{"formula": "ZnGa2SnO6", "sg": "R3", "case": "+3% uniaxial strain along [11-20], other dimensions held", "xc": "r²SCAN", "energy relative to the unstrained cell [meV/atom]": 9.697, "uniaxial stress, positive in tension [GPa]": 9.792}
{"formula": "Sc₄IrNi₂Zn", "sg": "R3̄m, rhombohedral", "case": "-1.5% strain applied along the [11̄00] axis", "xc": "MACE-MPA-0 (machine-learned potential)", "energy relative to the unstrained cell [meV/atom]": 1.523, "uniaxial stress, positive in tension [GPa]": -1.942}